Simulation summary

tetragonal HgCdTe₂(001) [zincblende (100)] with a pyrite-type RuTe₂(100) overlayer by r2SCAN+rVV10 with HSE06 band edges -> valence band step from the substrate to the film -0.428 eV, conduction band step from the substrate to the film -0.160 eV
cubic GaAs(110) with a cubic CsPbF₃(110) overlayer by r2SCAN+rVV10 with HSE06 band edges -> valence band step from the substrate to the film -1.53 eV, conduction band step from the substrate to the film -0.0768 eV
Fm-3m PbS(100) on I4/mmm K2UO4(001) by r2SCAN+rVV10 with HSE06 band edges -> valence band step from the substrate to the film 1.74 eV, conduction band step from the substrate to the film -1.10 eV
trigonal SiO₂(10-10) with an orthorhombic SrCaSn(100) overlayer by r2SCAN+rVV10 with HSE06 band edges -> valence band step from the substrate to the film 5.25 eV, conduction band step from the substrate to the film -2.00 eV